DFT results

Within r2SCAN on HSE06 geometries, an In-on-Hf substitution (In_Hf) in baddeleyite-type hafnium oxide (charge 0, spin 1/2, about C1 symmetry, nucleus: In with 7 O at 2.09 to 2.49 Å, part of the defect, 2.49 Å from the atom with the most spin) (remark: a lower, rearranged state exists) is found to have a quadrupolar coupling constant CQ of ¹¹⁵In of 156 MHz and a spin density integrated over the atom's Voronoi cell of 0.001 electrons.
the wet chemical oxidation of the Ge-Si bond in SiGe (cluster model Ge(SiH3)(OH)2-SiH3) by aqueous H2O2 (stepwise oxidative pathway, 1 M etchant, 6 added explicit waters) was studied in r2SCAN-D4/SMD//B3LYP-D4 (remark: this method missed its lab check; the change with temperature is unreliable; ωB97M-V's barriers for Ge and SiGe are far above those from measured etch rates), where its log₁₀(k_TST/s⁻¹) per bond (80 °C, [etchant] = 1 M) equals 1.9.
the ZnCl + SiH3Cl abstraction channel of the gas-phase ZnCl2 + SiH3 reaction was studied in transition-state theory with Eckart tunneling on CCSD(T)//ωB97X-D3(BJ) (remark: this method's rates of abstraction were about tenfold off measurements; its basis overbinds saddles with such heavy atoms, so the barrier is probably too low), where its log₁₀[k∞(100 °C)/(cm³ molec⁻¹ s⁻¹)] equals -15.1, its log₁₀[k∞(200 °C)/(cm³ molec⁻¹ s⁻¹)] equals -14.5, its log₁₀[k∞(300 °C)/(cm³ molec⁻¹ s⁻¹)] equals -14.0 and its log₁₀[k∞(400 °C)/(cm³ molec⁻¹ s⁻¹)] equals -13.7.
Within detailed balance with unit sticking on rev-vdW-DF2, CH3 on the mixed aluminum/nickel-terminated NiAl (110) surface (remark: this method missed its lab check on binding energies) is found to have a log10 of the desorption rate constant in s⁻¹ at 200 °C of -0.5, a log10 of the desorption rate constant in s⁻¹ at 300 °C of 2.4 and a log10 of the desorption rate constant in s⁻¹ at 400 °C of 4.4.
a single Co adatom on In-substituted Ru(0001) (In in 1/4 of the top layer) was studied in RPBE (remark: not checked against measurements; the added element's arrangement is assumed), where its adatom migration barrier for hopping in the most favorable direction equals 0.959 eV and its E_exch, barrier for swapping with a top-layer atom equals 1.460 eV.
an adlayer of CHC on Si/Ti-terminated Ti5Si3(0001) (1.44 nm² cell) was studied in RPBE//rev-vdW-DF2 (remark: not checked against measurements; its magnetic state may differ from rev-vdW-DF2's), where its average formation energy per adsorbate at a coverage of 4.2 nm⁻², relative to gas-phase CH4 and H2 equals 2.84 eV.
Within PBE0-D3(BJ)//ωB97X-D3(BJ), the gas-phase dissociative electron attachment e⁻ + P(OH)2 → P(OH) + OH⁻ (remark: not checked against measurements) is found to have a minimum energy thermochemically required for the reaction at 0 K of 2.41 eV.
Br5C2La4 in Immm, no. 71 (relaxed using the r2SCAN functional, a the shortest axis and c the longest) was studied in PBEsol (remark: without dispersion, so weakly bound layers or chains may lie too far apart), where its ballistic conductance per unit area across the (001) plane equals 0.0130 ×10¹⁵ S/m², its ballistic conductance per unit area across the (100) plane equals 0.191 ×10¹⁵ S/m², its ballistic conductance per unit area across the (010) plane equals 0.0556 ×10¹⁵ S/m², its ballistic conductance per unit area across the (110) plane equals 0.172 ×10¹⁵ S/m², its ballistic conductance per unit area across the (101) plane equals 0.186 ×10¹⁵ S/m² and its ballistic conductance per unit area across the (011) plane equals 0.0509 ×10¹⁵ S/m².
One CH4 molecule in hydrogenated amorphous silicon nitride (SiN:H) with 20% H (modelled as Si44N62H26) (at one cell's bottleneck, in a ring of 9 Si and 9 N atoms, centred 1.72 Å from the nearest atom of the undisturbed glass, closest contact H to H 1.74 Å) was studied in r2SCAN on r2SCAN+rVV10 geometries (remark: not checked against measurements; the glass is a bond-switching model), where its overall permeation barrier along the optimal minimum-energy path (MEP) through the glass, referenced to the isolated gas species equals 2.01 eV and its activation energy for diffusion, from the most stable site to the top of the easiest path through the glass equals 2.13 eV.
the binding of neutral C5H9NO4 to [Ti(OH)4(H2O)2] in water yielding [Ti(C5H7NO4)(OH)2(H2O)] and 3 H2O (ligand, in any protonation state: L-glutamate) was studied in PBE0-D3(BJ)/SMD//B3LYP-D4 with 12 explicit outer waters (remark: not checked against measurements, and ωB97M-V/SMD's mean absolute error on binding constants is 1.8 log units), where its log10(Keq) at T = 25 °C equals 5.7.
Within rev-vdW-DF2, the reaction Si2Cl6* → 2 SiCl3* on Si-terminated TiSi(210) (axes b < c < a) (remark: this method missed its lab check; DFT didn't follow the whole path) is found to have an activation barrier relative to the adsorbed reactant of 0.38 eV and an apparent activation energy relative to the gas-phase reactant of -0.61 eV.
Within r2SCAN, Sb-doped Si3Ge (P-4m2, 6.25% of Ge sites substituted, 7.5×10²⁰ cm⁻³) (ordered alloy, neutral dopants in a periodic supercell, undoped r2SCAN lattice parameters, without SOC) (remark: not checked against measurements; the sampled k-points may miss some valleys) is found to have an EF − EC (undoped host with the same number of electrons in jellium) of 0.397 eV.